First-principles data

hydroxylated α-Al2O3(0001), with 15.3 bridging OH per nm², Nb atom (bonded to 5 O, and to O of the surface) of intact adsorbed Nb(OEt)5, coverage 0.73 per nm² by r2SCAN ΔSCF on r2SCAN+rVV10 geometries (remark: not checked against measurements; less sure for a transition metal in a compound) → initial-state part of the Nb 3d5/2 shift (relative to Nb bonded to 5 O in gaseous Nb(OEt)5) 0.34 eV